DFT results

r²SCAN predicts that diffusion of Zn-site Ca via Zn vacancies in zincite (ZnO) (path: the lowest for long-range travel within one plane, charge -2) (remark: a rival form or path lies close; not checked against measurements) has a migration barrier at a hydrostatic volume change of -1.5% of 1.210 eV, a migration barrier at a hydrostatic volume change of +1.5% of 1.174 eV, a migration barrier at +2% biaxial strain in the (001) plane of 1.350 eV, a migration barrier at -1% strain under uniaxial stress along [100] in the most favourable orientation of 1.156 eV and a migration barrier at +1% strain under uniaxial stress along [100] in the most favourable orientation of 1.222 eV.
ωB97M-V//r2SCAN+rVV10 gives the reaction Hf(hfac)4* → Hf vacancy + Hf(hfac)4(g) at a top Hf atom (originally bonded to 4 O and 3 Cl) on chlorinated (-111) facet of m-HfO2 carrying 9.2 Cl per square nanometre (in-plane supercell area: 1.31 nm2) (remark: not checked against measurements; crowded by its periodic images; includes the strain of a crowded layer; may include a rearrangement of the surface) a desorption energy of the etch product of 1.82 eV.
r2SCAN on HSE06 geometries predicts that C on N's site in h-BN [P63/mmc] (at the measured lattice, charge 0, spin 1/2, about D3h symmetry, nucleus: B with 3 N at 1.44 to 1.46 Å, 2.9 Å from the atom with the most spin, mean of 3 alike) has a quadrupole coupling eQVzz/h of ¹¹B of 3.79 MHz and a net spin on the atom (in its Voronoi cell) of 0.008 electrons.
PBEsol ΔSCF on HSE06 geometries gives an O atom (bonded to 2 Si at 1.63 to 1.65 Å with an angle of 132°; 3.4 Å from the defect's centre; 1.7 Å into the amorphous SiO2 from the interface) at an O vacancy (charge 0; 0.3 Å into the Si from the interface) in a stack of SiO2 on Si(001) under 1.5% biaxial tension (remark: atoms' shifts narrowly missed their lab check; one small model of the interface) a core-level O 1s binding-energy shift (relative to the mean line inside the amorphous SiO2 without the defect) of -0.81 eV, an initial-state part of the O 1s shift (relative to the mean line inside the amorphous SiO2 without the defect) of 0.04 eV and a final-state (screening) part of the O 1s shift (relative to the mean line inside the amorphous SiO2 without the defect) of -0.85 eV.
PBE0-D3(BJ)//ωB97X-D3(BJ) predicts that the gas-phase dissociative ionization e⁻ + TeCl(SMe) → Te(SMe)⁺ + Cl + 2 e⁻ (remark: not checked against measurements; a ground state's spin is unsure) has a thermochemical threshold energy at 0 K of 10.77 eV.
r2SCAN+rVV10 gives the reaction GaCl* + 2 F* → Ga vacancy + GaF2Cl(g) at a top Ga atom (originally bonded to 5 F) on 5-fold site on the GaF3(01-12) surface (in-plane supercell area: 2.01 nm2) (remark: not checked against measurements; a state may be metastable) a desorption energy of the etch product of 4.39 eV.
PBEsol on HSE06 geometries gives N_C–F_C in 4H-SiC [P63mc] (4H polytype, charge +1, spin 1/2, on the hexagonal site of C and the quasi-cubic site of C, about C1 symmetry) (remark: this charge is never the stable one) a net spin on all the C atoms of 0.28 electrons, a net spin on all the F atoms of 0.05 electrons, a net spin on all the N atoms of 0.00 electrons and a net spin on all the Si atoms of 0.67 electrons.
HSE06 on r2SCAN+rVV10 geometries gives Ca-doped antipolar orthorhombic Pbca HfO2 with 3.12% Ca on the cation sites and 1.56% charge-compensating O vacancies on the O sites (epitaxially strained to the (001) plane of the polar phase at -2% biaxial strain, in its own lowest-energy orientation, single Hf31CaO63 SQS) (remark: not checked against measurements) a calculated band gap (counting any defect levels) of 5.51 eV.
r2SCAN+rVV10 predicts that MoOCl4 adsorbed on a full inhibitor layer of butylphosphonic acid (bound by BuPO3H2 + OH* → PC4H10O3* + H2O; 3.4 per nm²) on amorphous SiO2 with 4.1 OH/nm² (1.45 nm² periodic slab model) (remark: not checked against measurements; one patch of a glass that a learned potential made; the slab has a lower form) has a molecular adsorption energy (negative if bound) of -0.88 eV.
rev-vdW-DF2 gives substitutional As at a site 4.4 Å below the W(110) surface a height of As above the clean surface's top atoms of -4.51 Å, a displacement of As from the lattice site of 0.09 Å, a distance from As to the nearest W of 2.70 Å, a Bader charge of As of -0.54 e and a largest displacement of a host atom of 0.04 Å.
r²SCAN predicts that Br_i diffusion in InGaZnO4 [P2/m] (with its cations ordered, path: the lowest for long-range travel along one line, charge +1) (remark: a rival form or path lies close; not checked against measurements) has a migration volume (positive if pressure raises the barrier) of -2.3 Å³, a slope of the migration barrier with tensile biaxial strain in the (001) plane of 203 meV/% and a slope of the migration barrier with tensile strain under uniaxial stress along [100] of 167 meV/%.
r2SCAN+rVV10 gives a top Ga atom (originally bonded to 3 F and 2 O) carrying 2 OH (the surface has 2 F fewer) on fluorinated β-Ga2O3(010), with 11.6 F per nm² (1.37 nm² cell) (remark: the surface is metastable, as it has a lower form) a Bader charge of the Ga atom of 2.04 e, a total Bader charge of the ligands of -1.23 e, an outward displacement of the Ga atom of 0.02 Å, a length of the Ga atom's shortest bond to the surface of 1.86 Å and a number of the Ga atom's remaining bonds to the surface of 3.
r2SCAN+rVV10 on rescaled r2SCAN geometries predicts that interstitial O in TaN [P-6m2] (most stable site, O next to 3 Ta and 6 N, O taken from H2O with release of H2) (remark: not checked against measurements) has a solution energy (without zero-point energy) of 2.53 eV and a solution energy (with zero-point energy from r2SCAN) of 2.36 eV.
r²SCAN gives the Σ3 (552)/(112)[1-10] asymmetric tilt grain boundary in CsCl-type IrAl a shortest Al-Al distance of 2.39 Å, a shortest Al-Ir distance of 2.42 Å and a shortest Ir-Ir distance of 2.85 Å.
r2SCAN on r2SCAN+rVV10 geometries predicts that intact adsorbed C2H6 on Ir(111)-(2×2) with 0.25 ML of O in fcc sites (adsorption density 0.98 nm⁻²) has a work function with the adsorbate of 5.27 eV.
r2SCAN+rVV10 predicts that the etch step (*O)2(*SiH)SiH + HCl(g) → (*O)(*SiH)SiHCl + *OH (HCl breaking the Si-O back bond; O inserted in two of its back bonds) on silicon (100) surface in the 2×1 reconstruction with one hydrogen atom at each end of every dimer (lateral cell size: 1.18 nm²) has a change in the cell's outward dipole (with the products adsorbed, from the surface before the step) of 0.02 e Å.
r²SCAN gives Vac_O–Vac_O in ordered Hf0.5Zr0.5O2 [Pc] (polar o-phase, Hf/Zr on alternating (001) planes, q = -2, first O site: 2 × Hf at 2.04–2.13 Å, 1 × Zr at 2.17 Å, second O site: 2 × Hf at 2.13–2.25 Å, 2 × Zr at 2.13–2.26 Å) (remark: the vacancy's electrons may be shared out unevenly) a Bader charge of O (one atom 2.9 Å from the defect's centre) of -1.37 e, a Bader charge of Hf (one atom 2.9 Å from the defect's centre) of 2.30 e, a Bader charge of O (one atom 3.1 Å from the defect's centre) of -1.37 e, a Bader charge of Zr (one atom 3.2 Å from the defect's centre) of 2.39 e, a Bader charge of Hf (one atom 3.2 Å from the defect's centre) of 2.11 e and a Bader charge of O (one atom 3.3 Å from the defect's centre) of -1.34 e.
r2SCAN+rVV10 gives the reaction ZrCl2* + F* + HCl(g) → ZrCl3* + HF(g) at a top Zr atom (originally bonded to 6 F) on β-ZrF4(-111) (1.80 nm² cell) (remark: not checked against measurements; a state may be metastable) a reaction energy of the ligand's uptake of 0.49 eV.
ωB97M-V//ωB97X-D3(BJ) predicts that the gas-phase dissociative ionization e⁻ + ScCl3(NCMe) → ScCl3⁺ + MeCN + 2 e⁻ (NCMe: acetonitrile) (remark: not checked against measurements) has a thermochemical threshold energy at 0 K of 12.30 eV.
LDA predicts that wurtzite AlN with Be on 16.7% of the cation sites and Zr on 16.7% of the cation sites (stress-free, one quasi-random Al32Be8Zr8N48 cell) (remark: not checked against measurements) has a lattice constant a of 3.153 Å and a lattice constant c of 4.857 Å.
transition-state theory on r2SCAN+rVV10 predicts that the reaction Mo(CO)6 → Mo(CO)5* + CO (neutral ligand's displacement) on β-Si3N4(0001) with 6.0 surface NH2 and 6.0 surface NH species per square nanometre (1.50 nm² simulation cell) (remark: not checked against measurements) has a log10 of the rate of crossing the barrier in s⁻¹ (from the gas at 1 Torr, per free site, 100 °C) of -12.5, a log10 of the rate of crossing the barrier in s⁻¹ (from the gas at 1 Torr, per free site, 200 °C) of -9.6, a log10 of the rate of crossing the barrier in s⁻¹ (from the gas at 1 Torr, per free site, 300 °C) of -7.7, a log10 of the rate of crossing the barrier in s⁻¹ (from the gas at 1 Torr, per free site, 400 °C) of -6.4, a log10 of the rate constant of crossing the barrier in s⁻¹ (from the adsorbed state, 100 °C) of -5.8 and a log10 of the rate constant of crossing the barrier in s⁻¹ (from the adsorbed state, 200 °C) of -1.9.
HSE06-D3(BJ)//r2SCAN+rVV10 predicts that the reaction MoCl5 → MoCl4(NH)* + Cl* (in which its Mo-Cl bond parts, with what it took from the surface in brackets) on AlN(0001), with NH2 on three in four of the top Al atoms and NH3 on the rest (1.00 nm² cell) (remark: r2SCAN+rVV10 missed its lab check on barriers; other bonds change too; the polar slab has an unscreened field) has a transition-state energy (relative to the separated reactants) of -0.03 eV.
transition-state theory on rev-vdW-DF2//r2SCAN+rVV10 gives H2 adsorbed on amorphous Al2O3 with 7.2 OH per nm², carrying the product of O-H* + Mo(NMe2)4 → O-Mo(NMe2)3* + HNMe2 (1.11 nm² cell, gas at 10 Pa) (remark: not checked against measurements; a structure isn't fully relaxed; its electronic state is in doubt; one patch of a glass that a learned potential made; the precursor's own reaction is doubtful; the slab has a lower form) a log10 of the equilibrium fractional coverage by the intact molecule, ignoring reactions (250 °C) of -9.8.
r²SCAN gives silver in fcc copper at the (111)/(-1-15)[1-10] asymmetric tilt boundary (Σ = 9) (1 solute atom per 1.00 nm²) (remark: this method missed its lab check) a segregation energy from a substitutional site in bulk Cu (negative if bound) (most stable site) of -0.44 eV.
HSE predicts that the Al_Hf defect in a TiN(111)/orthorhombic Hf0.5Zr0.5O2/TiN(111) capacitor (site with 7 O ligands inside the orthorhombic Hf0.5Zr0.5O2 layer, 7.7 Å away from the electrode's last atomic plane at interface 2, areal concentration 6.3×10¹³ per cm²) (remark: one site in one model; run without spin; a hybrid's energy for a metal is a doubtful reference; not checked against measurements) has a formation energy at the electrode's Fermi level (against fcc Al and hcp Hf) of 1.63 eV.
r2SCAN on r2SCAN+rVV10 geometries predicts that a free-standing (100) film of 8 cation layers cut from anatase (I41/amd) TiO2 (2×1 cell, with 7 HF taken up on each face per 72 Å² cell) (remark: not checked against measurements; these methods wrongly put other TiO2 phases below rutile) has an energy relative to the bulk rutile (P42/mnm) phase and free HF at 0 K of -318.0 meV per cation and an energy of the crystal that it was cut from relative to the bulk rutile (P42/mnm) phase of -42.5 meV per cation.
RPBE predicts that Ru at the coincidence interface of Cu(111) with Ti-terminated TiN(111) (one solute atom per 0.66 nm², matched at 4:3 surface cells, rotated by 30°, TiN strained by -2.4% and -2.4%) (remark: the same calculation in r2SCAN missed its lab check; an idealized interface, with no sites tried inside the TiN; the conductor would break within itself first) has a Rice-Wang change in the work of separation per solute atom (negative if embrittling) (solute on the TiN fracture surface) of -0.02 eV.
HSE06 on r2SCAN+rVV10 geometries predicts that a free-standing (100) film of 6 cation layers cut from antipolar orthorhombic (Pbca) ZrO2 (indexed on a 10.1 × 5.3 × 5.1 Å cell, in-plane lattice relaxed, with areas as cut, bare) (remark: this method missed its lab check; the k-mesh can miss a band edge) has an ionisation energy (from the bulk band edge, mean of both faces) of 8.64 eV.
RPBE ΔSCF on r2SCAN+rVV10 geometries predicts that a Mo atom (in Cl4Mo; bonded to 4 Cl, and to 3 Ru of the surface) of reacted MoCl5 (split into Cl4Mo (on Ru) and Cl (on Ru)) on Ru(0001) with one hcp-bound O atom per four top-layer Ru atoms (2×2 periodicity) (adsorption density 0.99 nm⁻²) (remark: its lab check passed, but had no case like this; its calibration, in a metal, may not carry over; other products may be lower; less sure for a transition metal in a compound) has a core-level Mo 3d5/2 binding energy (from the Fermi level, calibrated to one measured line) of 228.51 eV.
r2SCAN+rVV10 gives polar orthorhombic HfO2 with Si substituting for 6.25% of the cations (biaxially strained (+1%) (111) film, single Hf30Si2O64 SQS, coherent polarization reversal, O-crossing path through Pbcm (cation planes traversed)) (remark: this method missed its lab check; real films switch at far lower fields) an intrinsic coercive field from the path's steepest slope (forward) of 19.9 MV/cm and an intrinsic coercive field from the path's steepest slope (backward) of 21.6 MV/cm.
r2SCAN+rVV10 gives Ce-substituted polar orthorhombic ZrO2 (12.5% of cation sites) with plane-by-plane dopant filling of adjacent cation planes normal to the Pca2_1 c axis (σ = 0, Zr28Ce4O64 supercell) a lattice constant a of 5.305 Å, a lattice constant b of 5.118 Å and a lattice constant c of 5.138 Å.
PBE0-D3(BJ)//ωB97X-D3(BJ) predicts that the gas-phase ion-pair formation e⁻ + GeH3(NEt2) → GeH2(NEt2)⁺ + H⁻ + e⁻ (remark: not checked against measurements) has a thermochemical threshold energy at 0 K of 8.93 eV.